* Ca2TaVO6 in P21/c, bands: r2scan, kelvin: 600: r²SCAN+DMFT on the frontier bands at 600 K, paramagnetic paramagnetic DMFT energy gap in a low-energy model of the frontier bands 1.7 eV, screened local moment along a single axis in paramagnetic frontier-band DMFT 2 μB
* LiBa3RuNb4O15 in Pmc21, bands: r2scan, kelvin: 600: r²SCAN+DMFT on the frontier bands at 600 K, paramagnetic paramagnetic DMFT energy gap in a low-energy model of the frontier bands 0.0 eV